Calculated properties

[DFT-PBEsol] ScInGa2O6 (P-3m1), (10-10) surface, 5.7 Å film: average distance from each atom to its closest neighbor = 1.942 Å, slab thickness between the outermost nuclei = 4.952 Å, shortest interatomic contact = 1.801 Å
[DFT-PBE] ordered Zr₀.₅Ti₀.₅Si (Pmn2₁), (100) surface, 7.5 Å film: average distance from each atom to its closest neighbor = 2.505 Å, slab thickness between the outermost nuclei = 5.752 Å, shortest interatomic contact = 2.386 Å
[PBE+D3(BJ)] PtSSe (P3̄m1), sheet, 4 layers: average distance from each atom to its closest neighbor = 2.445 Å, thickness t measured between outermost atomic centres = 16.90 Å, mean layer spacing = 4.772 Å
[DFT-r2SCAN] C54 TiGe2 (Fddd), (001) surface, 10.9 Å film: average distance from each atom to its closest neighbor = 2.619 Å, slab thickness between the outermost nuclei = 9.021 Å, shortest interatomic contact = 2.568 Å
[DFT-PBEsol] TiVC₂ (P4/mmm), (110) surface, 4.2 Å film: average distance from each atom to its closest neighbor = 2.042 Å, slab thickness between the outermost nuclei = 2.170 Å, shortest interatomic contact = 1.984 Å
[DFT (LDA)] Cu, (311) surface, 12.8 Å film: average distance from each atom to its closest neighbor = 2.445 Å, slab thickness between the outermost nuclei = 11.51 Å, shortest interatomic contact = 2.413 Å
[DFT-PBE] hcp Ru (P63/mmc), (10-10) surface, 4.7 Å film: average distance from each atom to its closest neighbor = 2.596 Å, slab thickness between the outermost nuclei = 2.851 Å, shortest interatomic contact = 2.596 Å
[DFT-PBE] MnP-type PtSi, (001) surface, 12.0 Å film: average distance from each atom to its closest neighbor = 2.427 Å, slab thickness between the outermost nuclei = 11.02 Å, shortest interatomic contact = 2.389 Å
[DFT-PBEsol] NbWMo (P3m1), (112̄0) surface, 11.2 Å film: average distance from each atom to its closest neighbor = 2.683 Å, slab thickness between the outermost nuclei = 9.050 Å, shortest interatomic contact = 2.642 Å
[DFT-PBEsol] RbAu₄In₂ (I4/mcm), (101) surface, 12.1 Å film: average distance from each atom to its closest neighbor = 2.819 Å, slab thickness between the outermost nuclei = 11.71 Å, shortest interatomic contact = 2.711 Å
[DFT-PBEsol] PtCu3 (C2/m), (010) surface, 8.1 Å film: average distance from each atom to its closest neighbor = 2.499 Å, slab thickness between the outermost nuclei = 6.657 Å, shortest interatomic contact = 2.469 Å
[DFT-PBEsol] TaWN₂ (P3m1), (112̄0) surface, 4.5 Å film (remark: doubtful: the cells may differ in a second way, such as a distortion that only some of them made, so their differences needn't come from the stated change): average distance from each atom to its closest neighbor = 1.989 Å, shortest interatomic contact = 1.932 Å
[DFT-PBE] rock-salt TiN (Fm-3m), (001) surface, 12.7 Å film: average distance from each atom to its closest neighbor = 2.077 Å, slab thickness between the outermost nuclei = 10.74 Å, shortest interatomic contact = 1.987 Å
[DFT-PBE] ordered In₀.₅Ga₀.₅Se₀.₅Te₀.₅ (C2), (100) surface, 12.7 Å film: average distance from each atom to its closest neighbor = 2.679 Å, slab thickness between the outermost nuclei = 11.68 Å, shortest interatomic contact = 2.481 Å
[DFT-r2SCAN] beta-cristobalite SiO2 (I-42d), (110) surface, 10.6 Å film: average distance from each atom to its closest neighbor = 1.587 Å, slab thickness between the outermost nuclei = 9.848 Å, shortest interatomic contact = 1.513 Å
[DFT-PBEsol] TiAu, (110) film, about 7 Å thick, with Pd for the outermost Au: average distance from each atom to its closest neighbor = 2.609 Å, thickness t measured between outermost atomic centres = 5.614 Å, substituent–host nearest-neighbor distance in the film = 2.534 Å